First-principles data

crystal; space group; functional; unscreened plasma energy of free electrons [eV]; lowest plasmon [eV]; sunlight absorbed by an opaque piece [%]; daylight through a 10 nm film [%]; width of hyperbolic range [eV]; mean interband ε2 from 800 to 2500 nm
AlFe3Y2; P6_3/mmc; r²SCAN; 2.02; 15.09; 42; 23; 0.00; 39